First-principles data

Task: estimate the r²SCAN on r²SCAN+rVV10 geometries result for the reaction Si-O + NH3 → Si-NH2 + H-O of one molecule with one Si-O bond in amorphous Si₄₂C₁₀O₆₄ cell representing H-free SiOC with 9 at.% C (at a typical Si–O–Si linkage of 129°, breaking bond 1.61 Å, target Si bonded to 4 O, leaving O to 2 Si) (remark: barely checked against measurements; the glass is a bond-switching model; probably about 0.2 eV too low, to judge by coupled cluster on molecules; the attacked bond doesn't fully break).
Answer: TS energy (relative to the isolated molecule and bare glass) 1.91 eV and activation energy relative to the molecule's lowest-energy state next to the bond 2.17 eV

Q: What does LAK on r²SCAN geometries give for a Ga atom (bonded to 4 O at 1.84 to 1.90 Å) in amorphous indium gallium zinc oxide with an atomic ratio of In:Ga:Zn = 5:1:3 (no defects, quench #4) (remark: such values missed their lab check; a learned potential made the glass)?
A: The ⁷¹Ga quadrupolar coupling constant C_Q is -8.2 MHz.

Q: What does HSE06 hybrid DFT give for a Ga vacancy with added H near the interface of amorphous SiO2 on amorphous InGaZnO4 (model 2) (2.4 Å from interface 1 on the amorphous InGaZnO₄ side) (remark: one site in one model; its depth differs with its charge; this method missed its lab check)?
A: The a_iso (17O, atom with the most spin, q = -1) is -30.2 MHz.

Q: What does LAK + Boltzmann transport with a constant mean free path give for LuPtIn in P-62m, No. 189 (r2SCAN lattice parameters and atomic positions) (remark: the same calculation in r2SCAN missed its lab check; so anisotropic that a polycrystal's value can lie far from the mean)?
A: The apparent carrier concentration from the magnitude of the mean Hall coefficient at 295 K is 2.06 ×10²² cm⁻³ and the Hall mobility per nm of mean free path at 295 K is 2.05 cm² V⁻¹ s⁻¹.

Q: What does r2SCAN meta-GGA give for MoSi2-type Ti₂Pd (r2SCAN lattice parameters and atomic positions)?
A: The specific Sharvin conductance, (001) plane is 0.580 ×10¹⁵ S/m², the specific Sharvin conductance, (100) plane is 0.727 ×10¹⁵ S/m², the specific Sharvin conductance, (110) plane is 0.709 ×10¹⁵ S/m², the specific Sharvin conductance, (101) plane is 0.710 ×10¹⁵ S/m² and the specific Sharvin conductance, (111) plane is 0.705 ×10¹⁵ S/m².

Q: What does DFT-LDA give for polar Pca2₁ ZrO₂ containing Ba on 3.12% of cation sites together with compensating O-site vacancies on 1.56% of O sites (film orientation (111), biaxial strain 0%, alloy model: one Zr₃₁BaO₆₃ SQS, domain state: single, tensor axes: 1 = long axis, 3 = P direction from the fluorite reference) (remark: not checked against measurements)?
A: The effective thin-film piezoelectric coefficient d33,f (substrate-clamped, along the surface normal) is -2.46 pm/V.

Task: estimate the HSE06 on r²SCAN geometries result for a Zn atom (bonded to 4 O at 1.84 to 2.18 Å) in amorphous gallium zinc oxide with an atomic Ga:Zn ratio of 1:1 (no defects, quench #1) (remark: such values missed their lab check; a learned potential made the glass).
Answer: QCC C_Q for Zn-67 31.1 MHz

Q: What does DFT (PBEsol) give for the band of the Si-O stretch of OH bonded to Hf and Si (one mode per cell) at the reacting site before the step O-H* + O-HfCl3* → (O)2HfCl2* + HCl (earlier: HfCl4 binds at O-H and loses Cl as HCl) on a-SiO₂ with 4.1 surface OH sites per nm² (1.5 nm² surface cell) (remark: such values missed their lab check in r2SCAN+rVV10; one small patch, and a learned potential made the glass)?
A: The harm. freq. is 820 cm^-1.